Computed values

| formula | space group | case | method | remark | result | measured |
|---|---|---|---|---|---|---|
| GaIn2N3 | R3 | - | HSE06 | - | calculated largest eigenvalue gap in the neighborhood of the Fermi level 1.230 eV; calculated gap between the highest occupied and lowest unoccupied levels 1.230 eV | - |
| Hf3S4Se2 | P31m | neutral sulfur self-interstitial, 27 atoms/cell | DD-PBE0+SOC | - | calculated largest eigenvalue gap in the neighborhood of the Fermi level 1.510 eV; calculated gap between the highest occupied and lowest unoccupied levels 1.510 eV | - |
| Zn2Hg3MgTe6 | P3m1 | neutral mercury self-interstitial, 36 atoms/cell | HSE03 | - | calculated largest eigenvalue gap in the neighborhood of the Fermi level 0.412 eV; calculated gap between the highest occupied and lowest unoccupied levels 0.412 eV | - |
| pyrite-type SnO2 | Pa-3 | Be substituting for Sn, 1 in 16 | HSE06 | doubtful | calculated largest eigenvalue gap in the neighborhood of the Fermi level 1.737 eV | undoped SnO2 (P42/mnm): band gap = 3.6 eV (bulk) |